Computed values

Calculations on an ultrathin sheet of ZnSc2Se4 with HSE06 yield an E_vac − E_VBM of 5.75 eV. Calculations on an ultrathin sheet of Sn3Se5S (+1% biaxial strain in its plane) with HSE06@PBE (remark: doubtful) yield an E_vac − E_VBM of 6.56 eV. Calculations on a sheet of Sb6STe8 (+1.6% biaxial strain in its plane) with TPSS yield an E_vac − E_VBM of 5.01 eV. With HSE06@PBE, we obtain for an ultrathin sheet of SnGeSSe (+2% uniaxial strain along a shortest lattice vector, other dimensions held) an E_vac − E_VBM of 5.04 eV.